First-principles data

antipolar orthorhombic Pbca ZrO$_{2}$ with a magnesium cation fraction of 6.25% and a compensating oxygen-vacancy concentration of 3.12% of O sites, lattice-matched to the polar phase's (111) plane under +2% biaxial strain, own minimum-energy orientation, cation disorder from a single Zr$_{30}$Mg$_{2}$O$_{62}$ SQS; r²SCAN (remark: not checked against measurements); energy difference ΔE w.r.t. the monoclinic (m) film 16.7 meV per formula unit